Computed values

With r2SCAN with a full core hole, we obtain for an O atom (neighbours Ga at 1.83 Å (which has 4 O), In at 2.19 Å (6 O), In at 2.21 Å (6 O)) in InGaZnO₄ (amorphous, low density, 5.53 g/cm³) (defect-free, quenched sample 3, rearranged to a lower form, 1 eV broadening, energy scale calibrated to ZnO's measured peak) (remark: not checked against measurements; a learned potential made the glass) a peak cross-section of the O K-edge absorption (1st of 2 peaks) of 1.14 Mb and a peak cross-section of the O K-edge absorption (2nd of 2 peaks) of 0.78 Mb.